Simulation summary

Compound	Symmetry	Theory	Result
Co2RhIr	I-4m2, no. 119	r2SCAN	states at the Fermi level per eV per atom of its element (Co 3d) 1.00; states at the Fermi level per eV per atom of its element (Rh 4d) 1.08; states at the Fermi level per eV per atom of its element (Ir 5d) 1.21
L12 ScIr3	Pm-3m	r2SCAN	states at the Fermi level per eV per atom of its element (Sc 3d) 0.58; states at the Fermi level per eV per atom of its element (Ir 5d) 0.98
Sc2ZrCo9	R-3m, no. 166	r2SCAN	states at the Fermi level per eV per atom of its element (Sc 3d) 0.48; states at the Fermi level per eV per atom of its element (Zr 4d) 0.84; states at the Fermi level per eV per atom of its element (Co 3d) 1.11
Zn13Al16	I-43m, no. 217	r2SCAN	states at the Fermi level per eV per atom of its element (Zn 3d) 0.011; states at the Fermi level per eV per atom of its element (Al 3p) 0.25
SrCa2Mg3	P4/mmm	r2SCAN	states at the Fermi level per eV per atom of its element (Sr 4d) 1.08; states at the Fermi level per eV per atom of its element (Ca 3d) 0.86
Mo2IrB2	Pnnm	r2SCAN	states at the Fermi level per eV per atom of its element (Mo 4d) 0.72; states at the Fermi level per eV per atom of its element (Ir 5d) 0.65; states at the Fermi level per eV per atom of its element (B 2p) 0.086
LaZrSb2	R-3m, no. 166	r2SCAN+rVV10	states at the Fermi level per eV per atom of its element (La 5d) 0.46; states at the Fermi level per eV per atom of its element (La 4f) 0.14; states at the Fermi level per eV per atom of its element (Zr 4d) 1.29; states at the Fermi level per eV per atom of its element (Sb 5s) 0.007; states at the Fermi level per eV per atom of its element (Sb 5p) 0.12
PrRhGe3	I4mm	r2SCAN	states at the Fermi level per eV per atom of its element (Pr 5d) 0.30; states at the Fermi level per eV per atom of its element (Rh 4d) 0.32; states at the Fermi level per eV per atom of its element (Ge 4s) 0.047; states at the Fermi level per eV per atom of its element (Ge 4p) 0.21